{"formula": "HfCuSi", "sg": "#194", "xc": "SevenNet-0 (machine-learned potential)", "bulk modulus [GPa]": 136}
{"formula": "CuAgSi4P6", "sg": "#8", "xc": "SG4", "volume [Å³ per atom]": 18}
{"formula": "Y2ZnSnN4", "sg": "#6", "xc": "DFT-PBEsol", "mean distance from the Y site to its 4 nearest neighbours [Å]": 2.279}
{"formula": "La4RhAg3", "sg": "#25", "xc": "optB86b-vdW", "density of states within about 0.2 eV of the Fermi level [states/eV per atom]": 0.933}